DFT results

- Cu + Ir system (two neutral atoms in free space), lowest electronic state found, head-on collision, by centre-of-mass energy: scalar-relativistic PBE0 (remark: not checked against measurements) distance of closest approach (at 300 eV) 0.870 Å, distance of closest approach (at 1000 eV) 0.655 Å, distance of closest approach (at 3000 eV) 0.4822 Å
- Fe + Ta system (two neutral atoms in free space), lowest electronic state found, head-on collision, by centre-of-mass energy: scalar-relativistic LDA (remark: not checked against measurements) distance of closest approach (at 300 eV) 0.834 Å, distance of closest approach (at 1000 eV) 0.634 Å, distance of closest approach (at 3000 eV) 0.460 Å
- Tc + Ir system (two neutral atoms in free space), lowest electronic state found, head-on collision, by centre-of-mass energy: scalar-relativistic ωB97M-V (remark: not checked against measurements; lacks spin-orbit coupling, which matters here) distance of closest approach (at 1 eV) 1.749 Å, distance of closest approach (at 3 eV) 1.683 Å, distance of closest approach (at 10 eV) 1.555 Å, distance of closest approach (at 30 eV) 1.388 Å, distance of closest approach (at 100 eV) 1.169 Å
- Cs + Ta system (two neutral atoms in free space), lowest electronic state found, head-on collision, by centre-of-mass energy: scalar-relativistic PBE0 (remark: not checked against measurements) distance of closest approach (at 300 eV) 1.013 Å, distance of closest approach (at 1000 eV) 0.753 Å, distance of closest approach (at 3000 eV) 0.555 Å
- Al + As system (two neutral atoms in free space), lowest electronic state found, head-on collision, by centre-of-mass energy: scalar-relativistic CCSD(T) (remark: not checked against measurements) distance of closest approach (at 1000 eV) 0.4743 Å, distance of closest approach (at 3000 eV) 0.3141 Å
- Be + Os system (two neutral atoms in free space), lowest electronic state found, head-on collision, by centre-of-mass energy: scalar-relativistic Hartree-Fock (remark: not checked against measurements) distance of closest approach (at 300 eV) 0.584 Å, distance of closest approach (at 1000 eV) 0.3898 Å, distance of closest approach (at 3000 eV) 0.2493 Å
- Zn + Zr system (two neutral atoms in free space), lowest electronic state found, head-on collision, by centre-of-mass energy: scalar-relativistic MP2 (remark: not checked against measurements) distance of closest approach (at 30 eV) 1.342 Å, distance of closest approach (at 100 eV) 1.056 Å, distance of closest approach (at 300 eV) 0.819 Å, distance of closest approach (at 1000 eV) 0.608 Å, distance of closest approach (at 3000 eV) 0.4273 Å
- He + Lu system (two neutral atoms in free space), lowest electronic state found, head-on collision, by centre-of-mass energy: scalar-relativistic MP2 (remark: not checked against measurements; less sure, as one determinant describes the pair poorly) distance of closest approach (at 1 eV) 1.990 Å
- P + Kr system (two neutral atoms in free space), lowest electronic state found, head-on collision, by centre-of-mass energy: scalar-relativistic MP2 (remark: not checked against measurements) distance of closest approach (at 1 eV) 2.587 Å, distance of closest approach (at 3 eV) 2.063 Å, distance of closest approach (at 10 eV) 1.633 Å, distance of closest approach (at 30 eV) 1.343 Å, distance of closest approach (at 100 eV) 1.036 Å, distance of closest approach (at 300 eV) 0.752 Å
- As + Pd system (two neutral atoms in free space), lowest electronic state found, head-on collision, by centre-of-mass energy: scalar-relativistic ωB97M-V (remark: not checked against measurements) distance of closest approach (at 1 eV) 1.830 Å, distance of closest approach (at 3 eV) 1.732 Å, distance of closest approach (at 10 eV) 1.560 Å, distance of closest approach (at 30 eV) 1.355 Å, distance of closest approach (at 100 eV) 1.110 Å, distance of closest approach (at 300 eV) 0.880 Å
- Sc + Rb system (two neutral atoms in free space), lowest electronic state found, head-on collision, by centre-of-mass energy: scalar-relativistic ωB97M-V (remark: not checked against measurements) distance of closest approach (at 1 eV) 2.480 Å, distance of closest approach (at 3 eV) 2.105 Å, distance of closest approach (at 10 eV) 1.741 Å, distance of closest approach (at 30 eV) 1.420 Å, distance of closest approach (at 100 eV) 1.084 Å, distance of closest approach (at 300 eV) 0.815 Å
- an isolated pair of neutral Ne and Au atoms, lowest electronic state found, head-on collision, by centre-of-mass energy: scalar-relativistic CCSD(T) (remark: not checked against measurements) distance of closest approach (at 1000 eV) 0.528 Å, distance of closest approach (at 3000 eV) 0.3611 Å
- Ga + Tc system (two neutral atoms in free space), lowest electronic state found, head-on collision, by centre-of-mass energy: scalar-relativistic LDA (remark: not checked against measurements) distance of closest approach (at 1000 eV) 0.612 Å, distance of closest approach (at 3000 eV) 0.4395 Å
- V + Nb system (two neutral atoms in free space), lowest electronic state found, head-on collision, by centre-of-mass energy: scalar-relativistic r2SCAN (remark: not checked against measurements; r2SCAN's free V atom has a configuration that isn't the lowest in CCSD(T)) distance of closest approach (at 1 eV) 1.549 Å, distance of closest approach (at 3 eV) 1.496 Å, distance of closest approach (at 10 eV) 1.376 Å, distance of closest approach (at 30 eV) 1.215 Å, distance of closest approach (at 100 eV) 0.999 Å
- Ar + Ge system (two neutral atoms in free space), lowest electronic state found, head-on collision, by centre-of-mass energy: scalar-relativistic CCSD(T) (remark: not checked against measurements) distance of closest approach (at 1000 eV) 0.519 Å
- an isolated pair of neutral Zr and Te atoms, lowest electronic state found, head-on collision, by centre-of-mass energy: scalar-relativistic LDA (remark: not checked against measurements) distance of closest approach (at 1 eV) 1.923 Å, distance of closest approach (at 3 eV) 1.870 Å, distance of closest approach (at 10 eV) 1.736 Å, distance of closest approach (at 30 eV) 1.526 Å, distance of closest approach (at 100 eV) 1.229 Å, distance of closest approach (at 300 eV) 0.953 Å
- Sr + Ba system (two neutral atoms in free space), lowest electronic state found, head-on collision, by centre-of-mass energy: scalar-relativistic CCSD(T) (remark: not checked against measurements; less sure, as one determinant describes the pair poorly) distance of closest approach (at 3 eV) 2.551 Å
- F + Y system (two neutral atoms in free space), lowest electronic state found, head-on collision, by centre-of-mass energy: scalar-relativistic ωB97M-V (remark: not checked against measurements) distance of closest approach (at 1 eV) 1.399 Å, distance of closest approach (at 3 eV) 1.358 Å, distance of closest approach (at 10 eV) 1.253 Å, distance of closest approach (at 30 eV) 1.085 Å, distance of closest approach (at 100 eV) 0.861 Å, distance of closest approach (at 300 eV) 0.662 Å
- Co + W system (two neutral atoms in free space), lowest electronic state found, head-on collision, by centre-of-mass energy: scalar-relativistic CCSD(T) (remark: not checked against measurements; lacks spin-orbit coupling, which matters here) distance of closest approach (at 1 eV) 1.661 Å, distance of closest approach (at 3 eV) 1.582 Å, distance of closest approach (at 10 eV) 1.435 Å, distance of closest approach (at 30 eV) 1.261 Å, distance of closest approach (at 100 eV) 1.046 Å
- Y + Cs system (two neutral atoms in free space), lowest electronic state found, head-on collision, by centre-of-mass energy: scalar-relativistic LDA (remark: not checked against measurements) distance of closest approach (at 1000 eV) 0.705 Å, distance of closest approach (at 3000 eV) 0.501 Å
- Cu + As system (two neutral atoms in free space), lowest electronic state found, head-on collision, by centre-of-mass energy: scalar-relativistic LDA (remark: not checked against measurements) distance of closest approach (at 1 eV) 1.635 Å, distance of closest approach (at 3 eV) 1.564 Å, distance of closest approach (at 10 eV) 1.417 Å, distance of closest approach (at 30 eV) 1.225 Å, distance of closest approach (at 100 eV) 0.993 Å, distance of closest approach (at 300 eV) 0.789 Å
- S + Cu system (two neutral atoms in free space), lowest electronic state found, head-on collision, by centre-of-mass energy: scalar-relativistic CCSD(T) (remark: not checked against measurements; less sure, as one determinant describes the pair poorly) distance of closest approach (at 3000 eV) 0.3219 Å
- Be + Hf system (two neutral atoms in free space), lowest electronic state found, head-on collision, by centre-of-mass energy: scalar-relativistic r2SCAN (remark: not checked against measurements; lacks spin-orbit coupling, which matters here) distance of closest approach (at 1 eV) 1.840 Å, distance of closest approach (at 3 eV) 1.604 Å, distance of closest approach (at 10 eV) 1.291 Å, distance of closest approach (at 30 eV) 1.041 Å, distance of closest approach (at 100 eV) 0.790 Å
- C + Ne system (two neutral atoms in free space), lowest electronic state found, head-on collision, by centre-of-mass energy: scalar-relativistic ωB97M-V (remark: not checked against measurements) distance of closest approach (at 1 eV) 1.644 Å, distance of closest approach (at 3 eV) 1.341 Å, distance of closest approach (at 10 eV) 1.030 Å, distance of closest approach (at 30 eV) 0.806 Å, distance of closest approach (at 100 eV) 0.594 Å, distance of closest approach (at 300 eV) 0.4197 Å